Calculated properties

formula; space group; system; theory; calculated band gap [eV]
MgSSeZn; P63mc; 2 GPa; GLLB-SC; 3.55
Hf2ZrVN4; Pmm2; on the lattice of Hf2ZrTaN4; DFT-HSE06; 0.00